We ran LAK with a full core hole on r²SCAN geometries on an O atom (neighbours Zn at 1.92 Å (which has 4 O), In at 2.08 Å (6 O), In at 2.09 Å (5 O)) in InGaZnO4 quenched into the amorphous state at 270 K ps⁻¹ (defect-free cell from quench 5, reconstructed into a lower-energy geometry, 1 eV spectral smearing, energy scale anchored to the experimental peak of ZnO) (remark: not checked against measurements; a learned potential made the glass) and found that its absolute height of the 1st of 2 peaks in the oxygen K-edge absorption spectrum is 0.93 Mb and its O K-edge XAS peak cross-section (peak 2 of 2) is 0.79 Mb. We ran r²SCAN with a full core hole on an O atom (neighbours Ga at 1.84 Å (which has 4 O), Ga at 1.85 Å (4 O), Ga at 2.00 Å (5 O)) in amorphous GaZnO_x (Ga/Zn = 2/1) (undefected host, quenched structure no. 8, broadening width 1 eV, energies corrected to reproduce the experimental peak in ZnO) (remark: not checked against measurements; a learned potential made the glass) and found that its absolute height of the 1st of 3 peaks in the oxygen K-edge absorption spectrum is 1.25 Mb, its O K-edge XAS peak cross-section (peak 2 of 3) is 0.95 Mb and its O K-edge XANES peak cross-section (peak 3 of 3) is 0.42 Mb. We ran r²SCAN with a full core hole on an O atom (neighbours Ga at 1.88 Å (which has 4 O), Ga at 2.02 Å (5 O), In at 2.29 Å (5 O), In at 2.39 Å (6 O)) in a-InGaZnO (In:Ga:Zn = 3:2:1) (undefected host, quenched structure no. 4, broadening width 1 eV, energies corrected to reproduce the experimental peak in ZnO) (remark: not checked against measurements; a learned potential made the glass) and found that its absolute height of the 1st of 4 peaks in the oxygen K-edge absorption spectrum is 1.20 Mb, its O K-edge XAS peak cross-section (peak 2 of 4) is 0.87 Mb, its O K-edge XANES peak cross-section (peak 3 of 4) is 0.73 Mb and its cross section at the 4th of 4 maxima in the O K-edge XANES is 0.54 Mb. We ran LAK with a full core hole on r²SCAN geometries on an O atom (neighbours Zn at 1.99 Å (which has 4 O), In at 2.09 Å (5 O), In at 2.18 Å (6 O)) in amorphous InZnO_x (In/Zn = 1/2) (undefected host, quenched structure no. 1, broadening width 1 eV, energies corrected to reproduce the experimental peak in ZnO) (remark: not checked against measurements; a learned potential made the glass) and found that its absolute height of the 1st of 2 peaks in the oxygen K-edge absorption spectrum is 0.91 Mb and its O K-edge XAS peak cross-section (peak 2 of 2) is 0.76 Mb. We ran r²SCAN with a full core hole on an O atom (neighbours Ga at 1.77 Å (which has 4 O), Ga at 1.79 Å (4 O); 2.09 Å from the defect) at an O vacancy (charge +2; the missing O was bonded to 3 Ga; nearest metals Ga at 1.6 Å, Ga at 2.2 Å, Ga at 2.6 Å, Ga at 3.3 Å and Ga at 3.4 Å) in amorphous Ga-Zn oxide (Ga:Zn = 5:1) (1 eV broadening, energy scale calibrated to ZnO's measured peak) (remark: not checked against measurements; a learned potential made the glass; includes a lasting rearrangement of the glass) and found that its maximum cross section σ_max of the sole O K-edge absorption peak is 1.13 Mb. We ran r²SCAN with half a core hole on an O atom (of a hydroxyl; neighbours In at 2.12 Å (which has 6 O), In at 2.17 Å (6 O), In at 2.34 Å (6 O); H at 0.998 Å; 1.0 Å from the defect) at interstitial H (charge +1; as a hydroxyl; nearest metals In at 2.4 Å, In at 2.4 Å, In at 2.7 Å, Ga at 2.7 Å and Ga at 2.9 Å) in amorphous InGaO_x (In/Ga = 2/1) (broadening of 1 eV, energy axis shifted so the ZnO peak matches experiment) (remark: not checked against measurements; a learned potential made the glass) and found that its absolute height of the 1st of 3 peaks in the oxygen K-edge absorption spectrum is 0.78 Mb, its O K-edge XAS peak cross-section (peak 2 of 3) is 1.43 Mb and its O K-edge XANES peak cross-section (peak 3 of 3) is 0.52 Mb. When an O atom (neighbours Ga at 1.82 Å (which has 4 O), In at 2.11 Å (5 O), In at 2.18 Å (5 O); 3.09 Å from the defect) at an O vacancy (charge 0; the missing O was bonded to 2 In and 1 Ga; nearest metals Zn at 1.5 Å, Ga at 1.8 Å, In at 2.2 Å, In at 2.4 Å and In at 3.7 Å) in a-InGaZnO (In:Ga:Zn = 1:2:1) (broadening of 1 eV, energy axis shifted so the ZnO peak matches experiment) is calculated with LAK with a full core hole on r²SCAN geometries (remark: not checked against measurements; a learned potential made the glass), the absolute height of the 1st of 2 peaks in the oxygen K-edge absorption spectrum is 1.04 Mb and the O K-edge XAS peak cross-section (peak 2 of 2) is 0.99 Mb. When an O atom (neighbours In at 2.07 Å (which has 5 O), In at 2.08 Å (5 O), In at 2.17 Å (6 O); 2.62 Å from the defect) at an O vacancy (charge 0; the missing O was bonded to 3 In and 1 Zn; nearest metals In at 2.1 Å, In at 2.1 Å, Zn at 2.6 Å, In at 2.9 Å and Zn at 3.7 Å) in a-InGaZnO (In:Ga:Zn = 10:1:1) (broadening of 1 eV, energy axis shifted so the ZnO peak matches experiment) is calculated with r²SCAN with a full core hole (remark: not checked against measurements; a learned potential made the glass), the absolute height of the 1st of 2 peaks in the oxygen K-edge absorption spectrum is 1.05 Mb and the O K-edge XAS peak cross-section (peak 2 of 2) is 0.78 Mb. When an O atom (neighbours Ga at 1.91 Å (which has 4 O), Ga at 1.92 Å (4 O), In at 2.26 Å (5 O); 1.64 Å from the defect) at an O vacancy (charge +2; the missing O was bonded to 3 Ga; nearest metals Ga at 1.9 Å, Ga at 2.1 Å, Ga at 2.4 Å, Ga at 3.1 Å and In at 3.3 Å) in amorphous InGaO_x (In/Ga = 1/2) (broadening of 1 eV, energy axis shifted so the ZnO peak matches experiment) is calculated with r²SCAN with a full core hole (remark: not checked against measurements; a learned potential made the glass), the absolute height of the 1st of 3 peaks in the oxygen K-edge absorption spectrum is 1.54 Mb, the O K-edge XAS peak cross-section (peak 2 of 3) is 0.81 Mb and the O K-edge XANES peak cross-section (peak 3 of 3) is 0.36 Mb. When an O atom (of a hydroxyl; neighbours Ga at 1.86 Å (which has 4 O), Zn at 1.95 Å (4 O); H at 0.973 Å; 0.97 Å from the defect) at interstitial H (charge +1; as a hydroxyl; nearest metals Ga at 2.4 Å, Zn at 2.6 Å, Zn at 2.9 Å, Ga at 3.2 Å and Zn at 3.2 Å) in amorphous GaZnO_x (Ga/Zn = 1/1) (broadening of 1 eV, energy axis shifted so the ZnO peak matches experiment) is calculated with LAK with a full core hole on r²SCAN geometries (remark: not checked against measurements; a learned potential made the glass; includes a lasting rearrangement of the glass), the absolute height of the 1st of 2 peaks in the oxygen K-edge absorption spectrum is 1.49 Mb and the O K-edge XAS peak cross-section (peak 2 of 2) is 0.43 Mb. When the mean spectrum of 64 random O atoms in a-InGaZnO (In:Ga:Zn = 1:3:2) (defects: none, broadening: 1 eV, energy calibration: ZnO peak (expt.)) is calculated with r²SCAN with a full core hole (remark: not checked against measurements; a learned potential made the glass), the maximum cross section σ_max of the sole O K-edge absorption peak is 1.03 Mb. When the mean spectrum of 64 random O atoms in a-InGaZnO (In:Ga:Zn = 3:1:1) (defects: none, broadening: 1 eV, energy calibration: ZnO peak (expt.)) is calculated with r²SCAN with half a core hole (remark: not checked against measurements; a learned potential made the glass), the absolute height of the 1st of 2 peaks in the oxygen K-edge absorption spectrum is 0.93 Mb and the O K-edge XAS peak cross-section (peak 2 of 2) is 0.90 Mb.